First-principles data

According to HSE06, an yttrium-on-hafnium substitution (Y_Hf) in m-hafnium dioxide (energetically preferred configuration in each charge state) (remark: not checked against measurements) has a relaxation volume for q = -1, EF at the VBM of 7.0 Å3, a relaxation volume ΔV_rel of the -1 charge state, Fermi energy at the conduction band edge of 6.9 Å3, a slope of defect formation energy vs. (001) biaxial tensile strain, charge state -1, Fermi level at VBM of -159 meV/% and a strain derivative of the defect formation energy under uniaxial tension along [100], charge state -1, Fermi level at the VBM of -78 meV/%.

According to DD-r2SCAN, C on Si's site next to F on C's site in 4H-SiC (P63mc) (in its lowest form at each charge) (remark: not checked against measurements) has a V_rel (q = 0) of -2.4 Å3, a formation energy sensitivity to equibiaxial tensile strain in the (001) plane for the defect with charge 0, ∂E_form/∂ε of 162 meV/%, a rate of change of the formation energy with uniaxial-stress tensile strain along [100], q = 0, lowest value over orientations of -33 meV/% and a strain sensitivity of the defect formation energy under [100] uniaxial tensile stress, signed maximum over orientations (q = 0) of 259 meV/%.